First-principles data

[hybrid DFT (HSE06)] Sr₂BiSbO₆ in P2₁/c: calculated VBM–CBM gap = 3.2 eV
[HSE06+D3] ZrF2 in P63/mmc: calculated VBM–CBM gap = 2.5 eV
[HSEsol] AgIn31Sn8S32 in R3: calculated VBM–CBM gap = 1.5 eV
[DFT-PBEsol] Ba₂Zr₂Al₇Bi in P-3m1: calculated VBM–CBM gap = 0.0 eV